[PBEsol on r2SCAN geometries] platinum (space group Fm-3m, cubic), Pt-site Re at the energy barrier top for 1/6[11-2] shear on (111) (remark: not checked against measurements; the reference site may not be converged): segregation energy at the site closest to the fault plane (negative = bound) = -0.020 eV, segregation energy at the lowest-energy site near the fault (negative = bound) = -0.042 eV
[r2SCAN on HSE06 geometries] m-hafnium dioxide, defect pair of a substitutional barium impurity at the hafnium site and a substitutional sulfur impurity at the oxygen site, charge -1, spin 1/2, on the O site with 3 Hf at a mean 2.08 Å, about C1 symmetry, nucleus: Hf with 7 O at 2.05 to 2.29 Å, 3.39 Å from the atom with the most spin (remark: this charge is never the stable one; the isotropic part lacks core polarization): isotropic hyperfine coupling constant of ¹⁷⁷Hf = -9.67 MHz, ¹⁷⁷Hf anisotropic hyperfine parameter b (A∥ = a + 2b) = -0.36 MHz